First-principles data

r²SCAN+rVV10 predicts that MgAuO5N in P-1 (no spin) has a cell volume per atom of 13.7 Å³ per atom.
r²SCAN+U gives iron sesquioxide in C2/m a D_calc of 4.81 g/cm³. Experimentally, Fe2O3 (haematite (α), R-3c) has a density of 5.3 g/cm³.
r²SCAN gives Co3Y2 in Cmce a cell volume per atom of 17.9 Å³ per atom.
r²SCAN gives monoclinic tricobalt tetraselenide a maximum atomic magnetic moment μ_max of 2.09 μB, a magnetization of 0.00 T, an abs((N_↑ − N_↓)/(N_↑ + N_↓)) at EF of 0.00 % and an energy gain of the FM state over the most stable alternative spin configuration of -74 meV per magnetic atom.